PET-OMAD-S (machine-learned potential) gives TaWC2 (tantalum tungsten carbide) (P4/mmm, No. 123) a highest Γ-point phonon frequency of the simulation cell of 624.8 cm^-1.